Compound & Case & Method & Remark & Interfacial Pb–Ag contact density (Pb in the film, Ag in the electrode) [per nm²] & min. contact length (film Pb to electrode Ag) [angstrom] & Interatomic distance averaged over Pb(film)···Ag(electrode) contacts [angstrom] \\
\hline
tetragonal (P4mm) PbTiO3(001) sandwiched between short-circuited Ag(001) electrodes & 16 cation planes thick, ending in TiO2 below and PbO above, fcc Ag strained to fit the film, abrupt single-domain model, polarized toward the top interface, at the interface that the polarization points toward & r2SCAN+rVV10 & not checked against measurements; the electrode is strained by up to 5.0% & 6.6 & 2.82 & 2.82 \\